Compound & Space group & Case & Method & Remark & Result \\
\hline
second transition state in the aqueous cleavage of the Si-O bond of SiH2(SiH3)-OH (a cluster model of silicon) by water (helped by H3PO4) & - & 3 further explicit waters, etchant at 1 mol/L, associative path; at this point: Si-O breaks and H transfer & ωB97M-V/SMD//B3LYP-D4 & - & Si–O(leaving group) Wiberg bond index 0.09; IAO charge on the central Si atom 0.81 e; IAO charge on the leaving O -0.79 e \\
Cu(111) (clean surface) & - & surface Cu atom (bonded to 9 Cu, and to C of the adsorbate; 0.1 Å above the adsorbate-free surface's top heavy atom; one of 3 alike) beside the adsorbed product of the step CoCp(CO)2 → Co(C5H5)(CO)* + CO*, coverage 1.14 per nm² & r2SCAN on r2SCAN+rVV10 geometries & not fully relaxed in its magnetic state; the product may have lower forms & ground-state QTAIM charge of Cu 0.10 e; Cu Bader charge (core-hole state, incl. hole charge) 0.56 e; spread of initial-state Cu 2p3/2 binding-energy shifts over like sites (maximum minus minimum) 0.13 eV \\
Si(100)-(2×1), with one H on each dimer atom & - & band of the rock of CH3 bonded to Si (mixed with the antisymmetric Si-C stretch of CH3 bonded to Si; the 3rd highest in wavenumber of 3 such; 2 modes per cell) at the reacting site after the step Si-H* + SiMe3Cl → Si-SiMe3* + HCl, 1.2 nm² cell & rev-vdW-DF2 & the product may have lower forms & intensity-weighted mean harmonic frequency 675 cm-1 \\
Si$_2$CN$_4$ & Aea2 & platinum dopant on a carbon site & G₀W₀@r2SCAN + r2SCAN relaxation energies & spin-orbit coupling matters here, and is left out; less sure for a partly filled d or f shell; the host's gap may be too narrow; not converged with the cell's size; not checked against measurements & acceptor ionization energy (0/-) 3.71 eV \\
amorphous indium zinc oxide with an atomic In:Zn ratio of 2:1 & - & O atom (bonded to 2 In and 2 Zn; to 2 In and 1 Zn without the defect; 2.94 Å from the defect) at interstitial H (charge -1; as H on metal; nearest metals Zn at 1.6 Å, Zn at 1.8 Å, Zn at 2.9 Å, In at 2.9 Å and In at 3.1 Å) & LAK on r2SCAN geometries & such values missed their lab check; a learned potential made the glass; usually not the lowest form at this charge & NQCC C_Q for ¹⁷O 3.27 MHz \\
gaseous Zr(OH)4 & - & name: tetrahydroxozirconium & binary-encounter-Bethe (BEB) theory on G0W0 levels//ωB97X-D3(BJ) & not checked against measurements & electron-impact ionisation rate coefficient for Maxwellian electrons at kT = 2 eV 2.2e-16 m³/s; electron-impact ionisation rate coefficient for Maxwellian electrons at kT = 3 eV 2.1e-15 m³/s; electron-impact ionisation rate coefficient for Maxwellian electrons at kT = 5 eV 1.5e-14 m³/s; electron-impact ionisation rate coefficient for Maxwellian electrons at kT = 10 eV 8.2e-14 m³/s \\
hydroxylated beta-Ga$_2$O$_3$ (010) surface with 5.8 terminal and 5.8 bridging OH groups per square nanometre & - & reaction O-H* + Ta(NMe2)5 → O-Ta(NMe2)4* + HNMe2 (first ligand exchange), 1.37 nm² cell & r2SCAN+rVV10 & this method missed its lab check on barriers; other bonds change too & E$_b$,rev referenced to the adsorbed products 0.60 eV \\
unmodified RuAl (110) surface & - & ordered monolayer of the phosphonic acid C6H7O3P (R-PO(OH)2 → RPO3* + H2, R = phenyl), 3.19 molecules per nm², 2 per cell & optB88-vdW on rev-vdW-DF2 geometries & this kind of calculation missed its lab check; r2SCAN+rVV10's magnetism here may be an artefact; such changes were mostly too negative; noisy by about 0.05 eV; the molecules pull a cation off the surface, and may etch it & work function shift relative to the uncoated surface -1.52 eV \\
bare β-Si3N4(0001) & - & C atom (bonded to 3 H and C; 1.9 Å above the adsorbate-free surface's top heavy atom; one of 2 alike) of intact adsorbed SiH3(NiPr2), coverage 0.67 per nm² & HSE06 ΔSCF on r2SCAN+rVV10 geometries & its lab check passed, but had no case like this; the surface is metastable, as it has a lower form; at best metastable, as a reacted form is lower & C 1s core ionization energy (relative to the vacuum level of the surface with no adsorbate, calibrated using one experimental peak) 291.01 eV \\
cubic Y2O3 & Ia-3 & N on O's site next to a vacancy of Y, charge +2, C1 symmetry, atom: the defect's N, with 2 O and 2 Y as neighbours & r2SCAN & - & single-atom spring constant k$_{max}$ along the stiffest direction with all other atoms clamped 52.7 eV/Å²; intermediate principal value of the onsite force-constant tensor Φ$_{ii}$ (all other atoms clamped) 49.6 eV/Å²; self-force constant along the softest principal axis with the rest of the lattice frozen 2.02 eV/Å² \\
Ga–N bond cleavage in GaF$_2$(H$_2$O)-NHGa(OH)$_2$(H$_2$O) (a cluster model of GaN) by HCl in aqueous solution & - & 3 further explicit waters, etchant at 1 mol/L, its parts already together, a path on which the metal first binds the new group & ωB97M-V/SMD//B3LYP-D4 & this method missed its lab check; includes the metal's uptake of water; the metal may hold too few waters; forms with a further bridge, which can be much lower, were left out & relative electronic energy of the pre-reactive complex (separated reactants set to zero) -123.4 kJ/mol; electronic energy ΔE of the first TS (formation of the gallium-chlorine bond) with the isolated reactants as zero -100.0 kJ/mol; electronic energy change from separated reactants to the intermediate in which the metal has gained a ligand other than water and the bond is still intact -117.5 kJ/mol; electronic energy of TS2 (Ga-N bond cleavage and H transfer) relative to the separated reactants -58.1 kJ/mol; electronic energy ΔE of the product complex referenced to the free reactants -124.9 kJ/mol \\
amorphous gallium zinc oxide with an atomic Ga:Zn ratio of 1:1 & - & O atom (bonded to 2 Ga and 1 Zn; 3.79 Å from the defect) at an O vacancy (charge +2; the missing O was bonded to 2 Ga and 1 Zn; nearest metals Ga at 2.0 Å, Ga at 2.4 Å, Zn at 2.7 Å, Ga at 3.5 Å and Ga at 3.7 Å) & HSE06 on r2SCAN geometries & such values missed their lab check; a learned potential made the glass & NQCC C_Q for ¹⁷O 6.86 MHz \\
gas-phase dissociation CrO2(OiPr)2⁻ → CrO2(OiPr)⁻ + OiPr & - & - & ωB97M-V//ωB97X-D3(BJ) & not checked against measurements; the double hybrid and the other functionals disagree & energy change on dissociation at 0 K 3.04 eV \\
non-polar orthorhombic HfO$_2$ (space group Pbcn) co-doped with 3.12 cat.% Ca and 6.25 cat.% Nb & - & stress-free, one quasi-random Hf29Nb2CaO64 cell & LDA & not checked against measurements & min(a$_{pc}$, b$_{pc}$, c$_{pc}$) 4.883 Å; pseudocubic lattice parameter b$_{pc}$, with a$_{pc}$ ≤ b$_{pc}$ ≤ c$_{pc}$ 5.146 Å; long-axis lattice parameter of the pseudocubic cell 5.647 Å \\
polar orthorhombic (Pca21) HfO2 with Se on 3.12% of the anion sites & - & stress-free, Hf32O62Se2 cell & HSE06 & not checked against measurements & cell parameter a 5.283 Å; unit-cell parameter b 5.085 Å; lattice constant c 5.088 Å \\
amorphous indium zinc oxide with an atomic In:Zn ratio of 5:1 & - & O atom (bonded to 3 In and 1 Zn at 2.02 to 2.63 Å), defect-free, quenched sample 5 & r2SCAN & such values missed their lab check; a learned potential made the glass & NQCC C_Q for ¹⁷O 3.15 MHz; electric field gradient asymmetry parameter 0.64 \\